First-principles data

Crystal & Space group & Case & Method & Formation energy [eV] \\
\hline
PtCu$_5$Al$_2$ & Pbam & point defect $\mathrm{V_{Al}}^{0}$, Al-rich conditions & r2SCAN & 1.81 \\
calcite-type aluminum orthoborate & - & point defect $\mathrm{V_{O}}^{0}$, O-rich conditions & r2SCAN+rVV10 & 7.30 \\
InGa$_2$AlO$_6$ & Cm & point defect $\mathrm{V_{O}}^{0}$, O-rich conditions & r2SCAN & 4.19 \\
Ta3AlN & Cmcm & neutral N vacancy, N-rich & r2SCAN & 2.64 \\
Nb3VSe6 & P6322 & neutral Se vacancy, Se-rich & r2SCAN+rVV10 & 3.98 \\
HgIn4Te2Se & P2/m & neutral In vacancy, In-rich & r2SCAN+rVV10 & 0.50 \\
BiFe(BO$_3$)$_2$ & R$\bar{3}$ & point defect $\mathrm{V_{O}}^{0}$, O-rich conditions & r2SCAN+U & 3.74 \\
BiNbO4 & Pnna & neutral O vacancy, O-rich & r2SCAN & 4.29 \\
Co4Ta2O9 & P-3c1 & neutral O vacancy, O-rich & r2SCAN & 5.28 \\
Sc$_3$ZrN$_3$ & I$\bar{4}$3m & point defect $\mathrm{V_{N}}^{0}$, N-rich conditions & r2SCAN & 4.75 \\
orthorhombic calcium hafnate & - & point defect $\mathrm{V_{O}}^{0}$, O-rich conditions & PBEsol & 6.80 \\
NiAs-type magnesium telluride & P6$_3$/mmc & point defect $\mathrm{V_{Mg}}^{0}$, Mg-rich conditions & r2SCAN+rVV10 & 3.30 \\
Ti3Sn2O10 & Cmm2 & neutral O vacancy, O-rich & r2SCAN & 4.16 \\
GdPd$_2$O$_4$ & I4$_1$/a & point defect $\mathrm{V_{O}}^{0}$, O-rich conditions & r2SCAN & 2.46 \\
YAgTe$_2$ & P$\bar{4}$2$_1$m & point defect $\mathrm{V_{Ag}}^{0}$, Ag-rich conditions & r2SCAN+rVV10 & 0.58 \\
BaPtZn & P6$_3$/mmc & point defect $\mathrm{V_{Ba}}^{0}$, Ba-rich conditions & r2SCAN & 2.84 \\
ZnMnSnO$_4$ & P4$_1$22 & point defect $\mathrm{V_{O}}^{0}$, O-rich conditions & r2SCAN+U & 4.39 \\
NdBN & Cmcm & neutral N vacancy, N-rich & r2SCAN & 3.10 \\
cubic Y2O3 & Ia-3 & neutral O vacancy, O-rich & r2SCAN & 7.02 \\
Ag3GeS4 & I-42m & neutral Ag vacancy, Ag-rich & r2SCAN+rVV10 & 1.22 \\
Cu3Ga3Te4Se2 & C2 & neutral Cu vacancy, Cu-rich & r2SCAN+rVV10 & 0.08 \\
Ba$_3$Pt$_2$Zn$_2$As$_4$ & P$\bar{3}$m1 & point defect $\mathrm{V_{Ba}}^{0}$, Ba-rich conditions & r2SCAN & 4.32 \\
Bi3InS6 & P21/m & neutral In vacancy, In-rich & r2SCAN+rVV10 & 3.49 \\
Bi$_5$CuS$_8$ & C2 & point defect $\mathrm{V_{S}}^{0}$, S-rich conditions & r2SCAN+rVV10 & 1.72 \\
Cu$_2$BeSnSe$_4$ & I$\bar{4}$ & point defect $\mathrm{V_{Se}}^{0}$, Se-rich conditions & r2SCAN & 1.98 \\
TiV$_3$O$_6$ & R3 & point defect $\mathrm{Vac_{O}}^{0}$, O-rich conditions & r2SCAN & 5.93 \\
Nb4SiC3 & P63/mmc & neutral C vacancy, C-rich & r2SCAN & 0.12 \\
Cu$_2$CdSnSeS$_3$ & Cm & point defect $\mathrm{V_{S}}^{0}$, S-rich conditions & r2SCAN & 1.74 \\
CoGa2O4 & Fd-3m & neutral O vacancy, O-rich & r2SCAN & 5.37 \\
Ti$_5$Al$_2$CN$_2$ & R$\bar{3}$m & point defect $\mathrm{V_{N}}^{0}$, N-rich conditions & r2SCAN & 3.90 \\
CuCrTeO$_6$ & P4$_2$nm & point defect $\mathrm{V_{Cr}}^{0}$, Cr-rich conditions & r2SCAN+U & 9.76 \\
Ag$_2$ZnGeTe$_4$ & I$\bar{4}$ & point defect $\mathrm{V_{Te}}^{0}$, Te-rich conditions & r2SCAN & 1.63 \\